First-principles data

With HSE06, we obtain for α-TeO2 (P41212) (+1.2% uniaxial strain along [100]) a calculated band gap of 4.15 eV. Experiment gives unstrained TeO2 (P41212) an optical gap of 3.5 eV.
Calculations on tetragonal WIr4Al5 (P4/mmm) with HSEsol yield a calculated band gap of 0.00 eV.
With PBEsol, we obtain for monoclinic SnGe5SiC (Pm) an energy of formation of 0.26 eV/atom.
With PBEsol, we obtain for hexagonal ScMoC2 (P63/mmc) (remark: without LO-TO splitting) a top optical phonon of 650 cm-1.
With revM11, we obtain for trigonal Zn3SSe2 (P3m1) a calculated band gap of 7.07 eV.
With TPSS, we obtain for tetragonal Y2ZrO3 (I4/mmm) (with the lattice vectors of Y2ZrN3) (remark: doubtful) a density of states within about 0.2 eV of the Fermi level of 0.338 states/eV per atom.
Calculations on ZrNb3Ti4Ge4 (Amm2) with PBEsol yield a density of states within about 0.4 eV of the Fermi level of 0.669 states/eV per atom, a shear modulus (Hill average) of 72.70 GPa, a Young's modulus (Hill average) of 189.5 GPa, a highest zone-centre vibration of the computed cell of 365.3 cm⁻¹, an energy of mixing from NbTiGe and ZrTiGe in the I4/mmm structure of -3.471 meV/atom and a Poisson's ratio (Hill average) of 0.303.
Calculations on CsRbK2OI2 (I4mm) with LDA yield a lowest optical phonon at the zone centre (negative if imaginary) of 35.73 cm⁻¹.
With HISS, we obtain for rhombohedral Mg2Hg2S3Se (R3m) (-1% (11-20) biaxial strain) a calculated band gap of 1.49 eV.
With PBEsol, we obtain for tetragonal MgZrRuRh (P4mm) an elastic constant C13 of 94.44 GPa, an elastic constant C33 of 239.9 GPa, an elastic constant C44 of 60.52 GPa, a Drude plasma energy (mean over directions) of 4.882 eV, a Drude plasma energy (in the basal plane) of 4.754 eV and a Drude plasma energy (along c) of 5.127 eV.
With HSE06, we obtain for Cu2TlBSe4 (I-4) a volume of 21.2 Å³/atom.
With vdW-DF2, we obtain for BaCu2As2 (P4/mmm) a calculated band gap of 0.00 eV.
Calculations on monoclinic Pb4Se2TeS (Cm) with LDA yield an energy of formation of -0.49 eV/atom.
Calculations on tetragonal Al3PAs2 (I-4m2) (+2% biaxial (001) strain at constant perpendicular cell length) with PET-MAD-S 1.6 (machine-learned potential) yield an energy relative to the unstrained cell of 8.537 meV/atom and a mean in-plane stress, positive in tension of 2.978 GPa.
Calculations on monoclinic HfMnAu4 (C2/m) with LDA yield a net moment of 0.69 μB/atom.
Calculations on BeMg3TeS3 (Cm) with r2SCAN yield a mean electronic relative permittivity of 4.499 and a long-wavelength refractive index (mean over directions) of 2.121.
With PBEsol, we obtain for rhombohedral Li2TlBiBr6 (R-3) an elastic constant C13 of 8.50 GPa, an elastic constant C33 of 20.86 GPa, an elastic constant C44 of 6.36 GPa, a Poisson's ratio (Hill average) of 0.278, a longitudinal speed of sound in a polycrystal of 2.311 km/s and a transverse speed of sound in a polycrystal of 1.282 km/s.
With r2SCAN, we obtain for rhombohedral NaFeO3 (R-3) (remark: without LO-TO splitting) a top optical phonon of 674 cm-1.
Calculations on C3Ge2Si (Imm2) with PET-MAD-S 1.6 (machine-learned potential) (remark: without LO-TO splitting) yield a top optical phonon of 850 cm-1.
With PBEsol, we obtain for tetragonal W4Rh (I4/mmm) a volume of 15.4 Å³/atom.
Calculations on monoclinic Sr2Ca4TeS5 (C2) with PBEsol (remark: doubtful) yield a mean electron mass of 0.39 m_e.
With BLYP, we obtain for trigonal MgLaZn2Ge2 (P-3m1) an energy of formation of -0.39 eV/atom.
Calculations on orthorhombic Mg5CdTeS2Se3 (Pmm2) with LDA (remark: doubtful: the gap is so narrow that the bands may be crossed or inverted) yield a calculated band gap of 0.13 eV.
Calculations on α-BiFeO3 (-2% (0001) biaxial strain) with PBEsol0 yield a calculated smallest direct gap of 4.391 eV, a largest spin moment on one atom of 4.024 μB, an energy relative to the unstrained cell of 10.83 meV/atom and a mean in-plane stress, positive in tension of -7.283 GPa. In experiments on unstrained BiFeO3 (perovskite, R3c), the ordered moment is 3.7 μB (for Fe, neutron diffraction).
Calculations on monoclinic MgCdZn2Te3Se (Cm) with PBEsol (remark: doubtful) yield a static permittivity of 10.6.
Calculations on tetragonal TaNbWMo (I4/mmm) (-1.5% biaxial (001) strain at constant perpendicular cell length) with MACE-MPA-0 (machine-learned potential) yield an energy relative to the unstrained cell of 16.17 meV/atom and a mean in-plane stress, positive in tension of -10.59 GPa.
Calculations on cubic HfAuCuIn (F-43m) with LDA yield a lowest optical phonon at the zone centre (negative if imaginary) of 108.3 cm⁻¹.
With PET-OMat-S (machine-learned potential), we obtain for tetragonal Hf2Pd3Ag (P4mm) a lowest optical phonon at the zone centre (negative if imaginary) of 72.98 cm⁻¹.
Calculations on monoclinic ZrMg5 (P2/m) with HSE06 yield a calculated band gap of 0.00 eV.
Calculations on cubic Na3SH (Pm-3m) with PBEsol yield an elastic constant C44 of 21.43 GPa, a Poisson's ratio (Hill average) of 0.193, a longitudinal speed of sound in a polycrystal of 5.555 km/s, a transverse speed of sound in a polycrystal of 3.427 km/s and an elastic Debye temperature of 439.6 K.
Calculations on TaRu2Cu (I-4m2) with r2SCAN-L yield a density of states within about 0.2 eV of the Fermi level of 1.275 states/eV per atom and a mean Fermi velocity of 2.138 10⁵ m/s.
Calculations on rhombohedral Cd4SSeTe2 (R3m) (+0.5% (0001) biaxial strain) with r2SCAN yield an energy relative to the unstrained cell of 0.377 meV/atom and a mean in-plane stress, positive in tension of 0.389 GPa.